Crystal & Space group & Case & Method & Remark & Compression modulus [GPa] \\
\hline
Hf4MoIr3 & I4/mmm & - & PET-OMat-S (machine-learned potential) & - & 198 \\
Al3 Fe2 Mn1 & P4/mmm & - & SevenNet-l3i5 (machine-learned potential) & - & 140 \\
C1 Ga1 Ti2 & R3m & - & PET-OMAD-S (machine-learned potential) & - & 134 \\
Mn3Ga2Si & Cmmm & on the lattice of Mn3Al2Si & DFT-PBEsol & - & 169 \\
Al10 Cu2 Nb1 Ta1 Ti2 & I4/mmm & - & DFT-HSE06 & - & 121 \\
Cr1 Cu3 La2 P4 & P4̄m2 & - & MACE-MPA-0 (machine-learned potential) & - & 79 \\
Ni4AgGa & Cmmm & - & DFT-PBEsol & - & 189 \\
As1 Ca1 Cu2 Sb1 & P3m1 & - & optPBE-vdW & - & 56 \\
In5 Ti3 & Cmmm & - & DFT-r2SCAN & - & 93 \\
Ag1 Cu2 Ni3 & P3m1 & - & EAM (force field) & - & 123 \\
ZnRhTe & F-43m & - & DFT-PBEsol & - & 121 \\
Ru2CoPtNi2 & P4mm & - & PET-OMat-S (machine-learned potential) & - & 219 \\
Ag6 Ca1 Pb2 & P4/mmm & - & DFT-PBEsol & - & 64 \\
Cr1 Cs2 F6 K1 & Fm3̄m & - & DFT-r2SCAN & - & 41 \\
La2 Ni1 Sb1 & Pnma & - & DFT-r2SCAN & - & 56 \\
Ag3 Cu4 Hf4 Pd1 & Cmmm & - & PET-MAD-S 1.6 (machine-learned potential) & - & 127 \\
Al1 N4 Sc2 Y1 & Pmmm & - & DFT-PBEsol & - & 204 \\
Co1 Ir1 Si1 & P4/nmm & - & DFT-r2SCAN & - & 274 \\
BaPt3Cu2 & P6/mmm & - & MACE-MPA-0 (machine-learned potential) & - & 115 \\
BiSb3P4Te4 & P1 & - & rVV10 & - & 19 \\
Au1 H6 Rb2 Tl1 & Fm3̄m & - & DFT-r2SCAN & - & 26 \\
Al2 Ni1 & Fm3̄m & - & DFT-r2SCAN & - & 122 \\
Ag2 Cu1 Fr1 Se2 & C2/m & - & PET-MAD-S 1.6 (machine-learned potential) & doubtful: it relaxed to a cell whose proportions differ from the given one's by over 8% & 13 \\
Ce1 Cs2 I6 & P3̄m1 & - & SG4 & - & 7 \\